Formula & System & Theory & Remark & Bader charge of the reacting O atom at the transition state [e] & Bader charge of the reacting H atom at the transition state [e] & Bader charge of the reacting Si atom at the transition state [e] & Bader charge of the reacting N atom at the transition state [e] \\
\hline
methylated amorphous SiO2 (a model of SiOCH), with 2.8 Si-CH3 and 1.4 OH per nm² & reaction O-H* + SiMe2(nOct)(NMe2) → O-SiMe2(nOct)* + HNMe2 (SiMe2(nOct)(NMe2) = (dimethylamino)dimethyl(octyl)silane), 2.90 nm² cell & r²SCAN+rVV10 & one patch of a glass that a learned potential made; the slab may have a lower form & -1.60 & 0.47 & 2.97 & -1.32 \\